Computed values

Crystal	Space group	Method	Remark	E above hull [meV per atom]	ρ [g/cm³]
Rb3Pr2YSe6	C2/m, monoclinic	r2SCAN+rVV10	4f levels left out	4	4.78